First-principles data

Li<sub>2</sub>Sr<sub>5</sub>Cl<sub>12</sub> (C2/m)
functional: r2SCAN+rVV10
VB1–VB2 splitting: 0.00 eV